Computed values

According to HSE, B20 RuGe [P2_13] (remark: doubtful) has a strong-absorption onset (α = 10 μm⁻¹) of 0.667 eV, a power reflection coefficient at 589 nm of 50.09 %, a RI at 589 nm of 4.825, an imaginary refractive index (589 nm) of 2.176, a RI at 193 nm of 2.732 and an imaginary refractive index (193 nm) of 2.686.

According to HSE, UPt2P2 [P4/nmm] has a heat of formation of -1.01 eV/atom.